Computed values

PBEsol at r2SCAN's lattice predicts that the carbon-vacancy pair (C_B–V_N) in cubic boron nitride (trigonal C_3v center, charge q = +1) has a mean distance from C to 3 N neighbours (for the defect's C) of 1.476 Å.